DFT results

compound	symmetry	system	method	remark	result
Ni2In	Cmcm	+3% uniaxial strain along [100]	r²SCAN	-	reflectivity at 589 nm 56.38 %; refractive index at 589 nm 1.851; extinction coefficient at 589 nm 2.974; refractive index at 193 nm 1.325; extinction coefficient at 193 nm 2.262
BiO6Ru2	P-31m	+3% (0001) biaxial strain	r²SCAN	-	reflectivity at 589 nm 19.12 %; refractive index at 589 nm 2.288; refractive index at 193 nm 1.940; extinction coefficient at 193 nm 1.625
CaCdO6SZn	R3	-	B3PW91	-	reflectivity at 589 nm 9.625 %; refractive index at 589 nm 1.899; extinction coefficient at 589 nm 0.000; refractive index at 193 nm 2.298; extinction coefficient at 193 nm 0.304
Al4AsN2Sb	P-4m2	at the lattice parameters of Ga4N2AsSb	PBEsol	doubtful	reflectivity at 589 nm 17.58 %; refractive index at 589 nm 1.937
InLuSc2Se8Tl4	C2/m	at 2 GPa	EV93	-	reflectivity at 589 nm 32.96 %; refractive index at 589 nm 3.676; extinction coefficient at 589 nm 0.262; refractive index at 193 nm 1.165; extinction coefficient at 193 nm 2.027
C3Si2Sn7	P3m1	-	r²SCAN	-	reflectivity at 589 nm 60.67 %; refractive index at 589 nm 2.521; extinction coefficient at 589 nm 3.639; refractive index at 193 nm 1.253; extinction coefficient at 193 nm 1.995
Ga2AlF6	C2/m	-	PBEsol	doubtful: the result may have an error that comes from the set-up or the analysis	reflectivity at 589 nm 4.066 %; refractive index at 589 nm 1.504; extinction coefficient at 589 nm 0.031
platinum monogermanide	P63/mmc	at the lattice parameters of NiGe	PBEsol	doubtful: two programs disagree under PBEsol	reflectivity at 589 nm 63.86 %; refractive index at 589 nm 2.155; extinction coefficient at 589 nm 3.728; refractive index at 193 nm 2.078
GaLiPtTi	P42/mmc	-	PBEsol	-	reflectivity at 589 nm 60.47 %; refractive index at 589 nm 3.051; extinction coefficient at 589 nm 3.803; refractive index at 193 nm 1.105; extinction coefficient at 193 nm 2.077
rhombohedral silver bismuth selenide	-	at 6 GPa	LDA	-	reflectivity at 589 nm 67.42 %; refractive index at 589 nm 6.110; extinction coefficient at 589 nm 4.947; refractive index at 193 nm 1.083; extinction coefficient at 193 nm 1.521
MoIr	R-3m	-	PBEsol	-	reflectivity at 589 nm 68.27 %; refractive index at 193 nm 1.185
Hf4RhZr	P4/mmm	+0.5% uniaxial strain parallel to [001]	LDA	-	reflectivity at 589 nm 55.64 %; refractive index at 589 nm 3.292; extinction coefficient at 589 nm 3.356; refractive index at 193 nm 1.198; extinction coefficient at 193 nm 2.282